Simulation summary

[r2SCAN ΔSCF] In-Ga-Zn oxide (amorphous, 2:3:1 metal atomic ratio), O atom (neighbours Ga at 1.86 Å (which has 4 O), Ga at 1.87 Å (4 O), In at 2.20 Å (6 O)), quenched sample no. 6, free of defects (remark: not checked against measurements; a learned potential made the glass): core-electron binding energy shift ΔCEBE of O 1s from the O mean in the defect-free film = 0.59 eV
[HSE06 ΔSCF] Hf0.5Zr0.5O2/SiO2 on Si(001), O atom (bonded to 2 Si at 1.64 to 1.67 Å with an angle of 141°; 3.4 Å from the defect's centre; 1.0 Å into the amorphous SiO2 from the Si/SiO2 interface at the channel's upper face) at a Si dangling bond (backed by three Si) (charge 0; spin moment 1 μB; 0.6 Å into the Si from the Si/SiO2 interface at the channel's upper face) in a stack (remark: atoms' shifts narrowly missed their lab check; one small model of the interface; the mean of any spin-split line): O 1s CLS vs. the average BE in the interior of the defect-free a-SiO2 layer atop the channel = -0.68 eV
[r2SCAN ΔSCF] amorphous In-Zn-O with In:Zn = 1:3, O atom (of a hydroxyl; neighbours Zn at 1.97 Å (which has 4 O), Zn at 2.07 Å (4 O), In at 2.27 Å (5 O); H at 0.969 Å; 0.97 Å from the defect) at interstitial H (charge +1; as a hydroxyl; nearest metals Zn at 2.4 Å, Zn at 2.5 Å, Zn at 2.7 Å, In at 2.8 Å and Zn at 3.0 Å) (remark: a learned potential made the glass; without the cell's charged background, about 0.2 eV higher per unit of positive charge): core-electron binding energy shift ΔCEBE of O 1s from the O mean in the defect-free film = 2.58 eV
[r2SCAN ΔSCF] rhombohedral LAO, vacancy–Mg complex (V_Al–Mg_Al), charge -2, atom: O with 1 O at 1.49 Å, 1 Al at 2.09 Å and 4 La at 2.59 to 2.82 Å, 1.8 Å from the defect (remark: such values missed their lab check): binding-energy shift of the O 1s photoemission peak from its position in the defect-free material = 1.93 eV, initial-state component of the oxygen 1s XPS chemical shift, referenced to the defect-free host = 2.18 eV, final-state contribution to the O 1s core-level shift relative to the perfect crystal = -0.25 eV
[PBEsol ΔSCF on HSE06 geometries] SiO2 on Si(001) with in-plane ε_xx = ε_yy = +1.5% (tensile), O atom (bonded to 2 Si at 1.63 to 1.70 Å with an angle of 148°; 2.2 Å from the defect's centre; 1.8 Å into the Si from the interface) at a Si vacancy (charge 0; 2.1 Å into the Si from the interface) in a stack (remark: atoms' shifts narrowly missed their lab check; one small model of the interface; atoms move off their sites; includes this model's interface dipole): ΔE_B(O 1s) referenced to the average line position inside the a-SiO2 layer without the defect = -1.84 eV, initial-state contribution to the O 1s core-level shift relative to the mean line position inside defect-free amorphous SiO2 = -0.20 eV, O 1s final-state shift, referenced to the mean peak position in the interior of the pristine amorphous SiO2 = -1.64 eV
[r2SCAN ΔSCF on HSE06 geometries] amorphous Al2O3 on an amorphous InGa3Zn2O8 substrate, O atom (bonded to 4 Al at 1.94 to 2.17 Å; 2.7 Å from the defect's centre; 2.0 Å into the amorphous Al2O3 from the interface) at an O vacancy (charge +2; 1.9 Å into the amorphous Al2O3 from the interface) in a stack (remark: atoms' shifts narrowly missed their lab check; one small model of the interface): O 1s CLS vs. the same atom with the defect absent = 1.15 eV
[r2SCAN ΔSCF] W(001)/orthorhombic Hf0.5Zr0.5O2/W(001) stack with 6.0 extra O atoms per nm², O atom (bonded to 2 Hf at 2.12 to 2.23 Å and 2 Zr at 2.20 to 2.33 Å; 3.2 Å from the defect's centre; 4.0 Å into the orthorhombic Hf0.5Zr0.5O2 from the electrode's outer plane that the polarization points towards) at interstitial O (1.9 Å into the orthorhombic Hf0.5Zr0.5O2 from the electrode's outer plane that the polarization points towards) in a stack (remark: atoms' shifts narrowly missed their lab check; one small model of the interface; the stack has a lower, rebuilt form; includes a wider rearrangement of the stack): O 1s CLS vs. the same atom with the defect absent = -0.53 eV
[PBEsol ΔSCF on r2SCAN geometries] ordered Hf0.5Zr0.5O2 (space group Pc), La–Ga complex (La_Hf–Ga_Hf), polar orthorhombic phase, Hf and Zr in alternate (001) planes, charge -2, atom: O with 2 Zr at 2.02 to 2.21 Å and 1 Hf at 2.06 Å, 2.9 Å from the defect (remark: such values missed their lab check): O 1s XPS chemical shift vs. the equivalent site in the defect-free crystal = -1.06 eV, O 1s XPS chemical shift vs. the mean of all oxygen sites in the defect-free crystal = -0.83 eV
[HSE06 ΔSCF on r2SCAN+rVV10 geometries] hydroxylated (0001) slab of hexagonal La2O3 (OH coverage: 10.0 nm⁻²), surface O atom (bonded to 3 La, and to B of the adsorbate; 0.8 Å below the adsorbate-free surface's top heavy atom) beside reacted B2H6 (rearranged), surface coverage 0.83 nm⁻² (remark: its lab check passed, but had no case like this; one of several forms of this termination; the surface is metastable, as it has a lower form; the substrate's O line converged slowly; other products may be lower; a little less sure, as it converged slowly): O 1s relative binding energy (substrate line set to zero) = 1.78 eV
[PBEsol ΔSCF on r2SCAN geometries] TiN(001)/amorphous ZrO2/TiN(001) with an excess of 5.2 O atoms nm⁻², added O atom (bonded to 5 Ti at 2.00 to 2.31 Å; in the electrode's outer plane) at O on N's site (in the electrode's outer plane) in a stack (remark: atoms' shifts narrowly missed their lab check; one small model of the interface; the shift's zero is unsure by a few tenths of an eV): O 1s XPS peak shift toward higher binding energy relative to the mean line of defect-free a-ZrO2 at 3–5.5 Å from the metal = 0.40 eV, initial-state O 1s binding-energy shift with respect to the mean peak position 3–5.5 Å from the metal in amorphous ZrO2 without the defect = 1.06 eV, final-state term of ΔE_B(O 1s) relative to the mean E_B at 3–5.5 Å from the metal in defect-free amorphous ZrO2 = -0.66 eV
[HSE06 ΔSCF] β-Ga2O3(-201) capped with amorphous Al2O3, O atom (bonded to 3 Al at 1.73 to 1.86 Å; 2.4 Å from the defect's centre; 2.7 Å into the amorphous Al2O3 from the interface) at an O vacancy (charge 0; 4.4 Å into the amorphous Al2O3 from the interface) in a stack (remark: atoms' shifts narrowly missed their lab check; one small model of the interface; the glass has partly ordered): O 1s CLS vs. the same atom with the defect absent = -0.29 eV
[HSE06 ΔSCF on r2SCAN geometries] amorphous In-Zn-O with In:Zn = 1:2, O atom (neighbours In at 2.05 Å (which has 5 O), Zn at 2.07 Å (5 O), In at 2.07 Å (6 O), Zn at 2.31 Å (4 O); 2.65 Å from the defect) at interstitial H (charge -1; as H on metal; nearest metals Zn at 1.7 Å, Zn at 1.8 Å, In at 2.9 Å, Zn at 3.0 Å and Zn at 3.2 Å) (remark: not checked against measurements; a learned potential made the glass; usually not the lowest form at this charge; without the cell's charged background, about 0.2 eV higher per unit of positive charge): core-electron binding energy shift ΔCEBE of O 1s from the O mean in the defect-free film = -0.12 eV
[r2SCAN ΔSCF] amorphous In-Zn-O with In:Zn = 2:1, O atom (neighbours In at 2.04 Å (which has 5 O), In at 2.16 Å (5 O), In at 2.17 Å (5 O)), quenched sample no. 7, free of defects (remark: not checked against measurements; a learned potential made the glass): core-electron binding energy shift ΔCEBE of O 1s from the O mean in the defect-free film = -0.11 eV
[PBEsol ΔSCF on r2SCAN geometries] cubic yttria, Zr–F complex (Zr_Y–F_O), charge 0, on the Y site with 6 O at 2.25 to 2.33 Å, atom: O with 1 Zr at 2.07 Å and 3 Y at 2.28 to 2.35 Å, 2.1 Å from the defect (remark: such values missed their lab check): binding-energy shift of the O 1s photoemission peak from its position in the defect-free material = 0.30 eV
[PBEsol ΔSCF on HSE06 geometries] amorphous Al2O3 on amorphous In3GaZn2O8, O atom (bonded to 3 Al at 1.76 to 1.90 Å; 3.4 Å from the defect's centre; 3.4 Å into the amorphous Al2O3 from the interface) at an O vacancy (charge 0; 2.1 Å into the amorphous Al2O3 from the interface) in a stack (remark: atoms' shifts narrowly missed their lab check; one small model of the interface): O 1s CLS vs. the same atom with the defect absent = -0.02 eV, O 1s core-level shift in the initial-state approximation, with respect to the same atom in the absence of the defect = 0.03 eV, final-state contribution to the O 1s core-level shift relative to the same atom without the defect = -0.05 eV
[HSE06 ΔSCF on r2SCAN+rVV10 geometries] OH-terminated m-HfO2(-111) (terminal OH: 2.3 nm⁻², bridging OH: 2.3 nm⁻²), O atom (bonded to C, and to Hf of the surface) of intact adsorbed COS, surface coverage 0.76 nm⁻² (remark: not checked against measurements; at best metastable, as a reacted form is lower): O 1s BE shift (reference: O attached to C in COS vapor) = -3.40 eV
[HSE06 ΔSCF on r2SCAN+rVV10 geometries] bare, unpassivated (110) In0.5Ga0.5As, O atom (bonded to H and C; donating an H bond to O) of intact adsorbed hexafluoroacetylacetone (enol), surface coverage 0.69 nm⁻² (remark: not checked against measurements; the alloy is an ordered stand-in): oxygen 1s core-level binding-energy shift relative to O bonded to H and C in gaseous Hhfac = -3.14 eV
[HSE06 ΔSCF] Si(001)–HfO2 interface, O atom (bonded to 3 Hf at 2.03 to 2.16 Å; 4.6 Å from the defect's centre; 4.4 Å into the amorphous HfO2 from the interface) at a Si dangling bond (backed by three Si) with added O (charge -1; 0.1 Å into the amorphous HfO2 from the interface) in a stack (remark: atoms' shifts narrowly missed their lab check; one small model of the interface): O 1s CLS vs. the same atom with the defect absent = -0.49 eV
[PBEsol ΔSCF on HSE06 geometries] HfO2/SiO2 on Si0.75Ge0.25(001) strained to Si, O atom (bonded to 2 Si at 1.65 to 1.66 Å with an angle of 142°; 2.1 Å from the defect's centre; 0.1 Å into the Si0.75Ge0.25 from the Si0.75Ge0.25/SiO2 interface at the channel's upper face) at a Si dangling bond (backed by one Ge, one O and one Si) with added F (charge 0; 0.2 Å into the Si0.75Ge0.25 from the Si0.75Ge0.25/SiO2 interface at the channel's upper face) in a stack (remark: atoms' shifts narrowly missed their lab check; one small model of the interface; the alloy is an ordered stand-in; includes this model's interface dipole): O 1s CLS vs. the average BE in the interior of the defect-free a-SiO2 layer atop the channel = -0.83 eV, initial-state term of the O 1s binding-energy shift relative to the average line in the amorphous SiO2 on the channel's top face without the defect = 0.22 eV, ΔE_FS(O 1s) relative to the mean line in defect-free amorphous SiO2 on the channel's upper face = -1.05 eV
[HSE06 ΔSCF on r2SCAN geometries] In-Ga-Zn oxide (amorphous, 1:3:6 metal atomic ratio), O atom (neighbours Zn at 1.95 Å (which has 4 O), Ga at 1.96 Å (3 O), Zn at 1.98 Å (4 O), In at 2.21 Å (5 O); 3.21 Å from the defect) at an O vacancy (charge 0; the missing O was bonded to 1 Ga and 2 Zn; nearest metals Zn at 1.3 Å, Ga at 1.6 Å, Ga at 2.8 Å, Zn at 2.9 Å and Zn at 3.4 Å) (remark: not checked against measurements; a learned potential made the glass): core-electron binding energy shift ΔCEBE of O 1s from the O mean in the defect-free film = 0.03 eV
[LAK ΔSCF on r2SCAN geometries] In-Ga-Zn oxide (amorphous, 10:1:1 metal atomic ratio), O atom (neighbours In at 2.07 Å (which has 5 O), In at 2.18 Å (6 O), In at 2.18 Å (6 O); 1.93 Å from the defect) at an O vacancy (charge +2; the missing O was bonded to 4 In; nearest metals In at 2.1 Å, In at 2.2 Å, In at 2.5 Å, In at 2.7 Å and In at 3.0 Å) (remark: not checked against measurements; a learned potential made the glass; includes a lasting rearrangement of the glass; without the cell's charged background, about 0.2 eV higher per unit of positive charge): core-electron binding energy shift ΔCEBE of O 1s from the O mean in the defect-free film = -0.48 eV
[r2SCAN ΔSCF on r2SCAN+rVV10 geometries] clean Ta(110) surface, O atom (bonded to 3 Ta of the surface; one of 3 alike) of reacted O3 (split into 3 × O (on Ta)), surface coverage 0.81 nm⁻² (remark: not checked against measurements; other products may be lower): O 1s XPS BE shift (ref. O bonded to O in O3 gas, adsorbate-free surface WF added) = -6.33 eV, O 1s BE shift due to initial-state effects (reference: O attached to one O in an isolated O3 molecule, after addition of the work function of the surface without adsorbate) = -1.88 eV, final-state term of the O 1s CLS (ref. O bound to O in gas-phase O3, adsorbate-free surface WF added) = -4.45 eV
[LAK ΔSCF on r2SCAN geometries] In-Ga-Zn oxide (amorphous, 1:1:4 metal atomic ratio), O atom (neighbours Zn at 1.93 Å (which has 4 O), Zn at 2.04 Å (5 O), Zn at 2.05 Å (5 O), Zn at 2.14 Å (5 O); 2.7 Å from the defect) at interstitial H (charge -1; as H on metal; nearest metals Zn at 1.6 Å, Zn at 1.8 Å, Zn at 2.7 Å, Zn at 3.0 Å and Ga at 3.1 Å) (remark: not checked against measurements; a learned potential made the glass; usually not the lowest form at this charge; without the cell's charged background, about 0.2 eV higher per unit of positive charge): core-electron binding energy shift ΔCEBE of O 1s from the O mean in the defect-free film = -1.23 eV
[HSE06 ΔSCF] amorphous Al2O3 on an amorphous InGaZnO4 substrate, O atom (bonded to 1 H at 1.00 Å and 3 Ga at 1.95 to 2.12 Å; bonded to the added H; 4.1 Å into the amorphous InGaZnO4 from the interface) at N on O's site with added H (charge +6; 3.7 Å into the amorphous InGaZnO4 from the interface) in a stack (remark: atoms' shifts narrowly missed their lab check; one small model of the interface; includes a wider rearrangement of the stack; an unsure alignment; atoms move off their sites): O 1s CLS vs. the same atom with the defect absent = 3.03 eV
[r2SCAN ΔSCF] rutile GeO2 (space group P42/mnm), F on O's site next to Sb on Ge's site, charge 0, atom: O with 2 Ge at 1.82 to 1.86 Å and 1 Sb at 2.05 Å, 2.1 Å from the defect (remark: such values missed their lab check): binding-energy shift of the O 1s photoemission peak from its position in the defect-free material = -0.67 eV, initial-state component of the oxygen 1s XPS chemical shift, referenced to the defect-free host = -0.48 eV, final-state contribution to the O 1s core-level shift relative to the perfect crystal = -0.19 eV
[r2SCAN ΔSCF on HSE06 geometries] amorphous HfO2 on an amorphous In2O3 substrate, O atom (bonded to 1 H at 0.98 Å and 3 In at 2.19 to 2.28 Å; bonded to the added H; 3.1 Å into the amorphous In2O3 from the interface) at an In vacancy with added 3 H (charge +6; 3.0 Å into the amorphous In2O3 from the interface) in a stack (remark: atoms' shifts narrowly missed their lab check; one small model of the interface; includes a wider rearrangement of the stack; an unsure alignment): ΔE_B(O 1s) referenced to the average line position inside the a-In2O3 layer without the defect = 2.45 eV
[PBEsol ΔSCF on HSE06 geometries] amorphous HfO2 on an amorphous InGaZnO4 substrate, O atom (bonded to 2 Zn at 1.85 to 1.87 Å and 1 In at 2.01 Å; 3.8 Å from the defect's centre; at the interface) at an O vacancy with added F (charge +1; 0.8 Å into the amorphous InGaZnO4 from the interface) in a stack (remark: atoms' shifts narrowly missed their lab check; one small model of the interface; includes a wider rearrangement of the stack; atoms move off their sites): core-level O 1s binding-energy shift (relative to the mean line inside the atom's own layer without the defect) = -0.31 eV, initial-state part of the O 1s shift (relative to the mean line inside the atom's own layer without the defect) = -0.39 eV, final-state (screening) part of the O 1s shift (relative to the mean line inside the atom's own layer without the defect) = 0.08 eV
[LAK ΔSCF on r2SCAN geometries] amorphous In-Ga oxide (In:Ga = 1:1), O atom (neighbours Ga at 1.87 Å (which has 4 O), Ga at 1.92 Å (5 O), Ga at 2.01 Å (5 O)), defect-free, quenched sample 7 (remark: not checked against measurements; a learned potential made the glass): core-electron binding energy shift ΔCEBE of O 1s from the O mean in the defect-free film = 0.47 eV
[r2SCAN ΔSCF] In-Ga-Zn oxide (amorphous, 5:1:6 metal atomic ratio), O atom (neighbours Zn at 2.01 Å (which has 5 O), Zn at 2.02 Å (4 O), Zn at 2.12 Å (4 O), In at 2.21 Å (5 O)), quenched sample no. 7, free of defects (remark: not checked against measurements; a learned potential made the glass): core-electron binding energy shift ΔCEBE of O 1s from the O mean in the defect-free film = -0.18 eV
[r2SCAN ΔSCF on HSE06 geometries] SiO2/4H-SiC(11-20), O atom (bonded to 3 Si at 1.79 to 1.84 Å; 0.3 Å from the defect's centre; 1.0 Å into the 4H-SiC from the interface) at a C vacancy (charge +2; 0.8 Å into the 4H-SiC from the interface) in a stack (remark: atoms' shifts narrowly missed their lab check; one small model of the interface; atoms move off their sites): O 1s CLS vs. the same atom with the defect absent = 2.71 eV
[r2SCAN ΔSCF on r2SCAN+rVV10 geometries] bare, unpassivated (110) InP, O atom (bonded to O, and to In of the surface) of intact adsorbed O2, surface coverage 0.68 nm⁻² (remark: not checked against measurements; a bond of the surface opens; less sure, as electrons probably drifted into a level that the hole pulls down): O 1s binding energy shift relative to O bonded to 2 H in gas-phase H2O = -4.12 eV, screening contribution to the O 1s binding energy shift with respect to O bound to 2 H atoms in gaseous H2O = -5.79 eV
[LAK ΔSCF on r2SCAN geometries] amorphous In-Ga oxide (In:Ga = 1:2), O atom (of a hydroxyl; neighbours Ga at 1.94 Å (which has 4 O), Ga at 2.04 Å (6 O), In at 2.46 Å (3 O); H at 0.982 Å; 0.98 Å from the defect) at interstitial H (charge -1; as a hydroxyl; nearest metals Ga at 2.5 Å, Ga at 2.6 Å, In at 2.9 Å, In at 3.1 Å and Ga at 3.3 Å) (remark: a learned potential made the glass; it may ionize in a larger cell; metals trap two of the electrons, and in HSE06 such forms are almost never as stable as charge +1; without the cell's charged background, about 0.2 eV higher per unit of positive charge): core-electron binding energy shift ΔCEBE of O 1s from the O mean in the defect-free film = 1.61 eV